Ag3InGa2S6 in C2/m, No. 12 was studied in rVV10 (remark: doubtful), where its directionally averaged hole effective mass (harmonic mean) equals 0.615 m₀. MgAl2TiO6 in R-3 was studied in mTASK (remark: doubtful), where its directionally averaged hole effective mass (harmonic mean) equals 1.126 m₀.